Simulation summary

| crystal | symmetry | system | theory | remark | highest zone-center phonon [cm-1] |
|---|---|---|---|---|---|
| ZrNi6Al | P4/mmm | under 8 GPa | EAM (force field) | without LO-TO splitting | 357 |